Computed values

- Cs3CuF6 (P-1), neutral fluorine vacancy (V_F) (site 3 of 3), 30 atoms/cell: DD-r²SCANH calculated gap between filled and empty levels 5.251 eV, net spin moment of the cell 5 μB, largest spin moment on one atom 1.440 μB
- Fe3Sb2Ti2 (R3m), (11-20) face, d_slab = 10.4 Å: GGA-PBEsol electron affinity 4.14 eV
- Hf2Ge (I4/mcm), (101) surface, 4.1 Å film: r²SCAN density of states within about 0.2 eV of the Fermi level 0.946 states/eV per atom
- TiV3C2P2 (P3m1), (11-20) surface, 7.6 Å film: LDA density of states within about 0.2 eV of the Fermi level 0.679 states/eV per atom
- C7Hf6Nb (R-3m): r²SCAN lattice constant a 3.263 Å, lattice constant c 55.99 Å
- RuV, (110) surface slab, approx. thickness 8 Å, Fe instead of the outermost Ru: GGA-PBEsol (remark: doubtful) net magnetic moment 0.01 μB/atom
- Cd5Se3Te4Zn2 (R3m), neutral zinc vacancy (V_Zn) (next to 1 Se and 3 Te), 42 atoms/cell: r²SCAN+rVV10 calculated widest gap near the Fermi level 0.716 eV, calculated gap between filled and empty levels 0.000 eV
- Au4Ti (C2/m): r²SCAN density of states within about 0.4 eV of the Fermi level 0.692 states/eV per atom